Computed values

Crystal	Functional	Remark	Formation energy of the defect [eV]
four-coordinate vacancy with one Y neighbor in the polar phase of HfO2 at a relative chemical potential Δμ(O) of −2 eV	VASP (HSE06 single points, Freysoldt)	Fermi level 2 eV below the conduction edge	3.28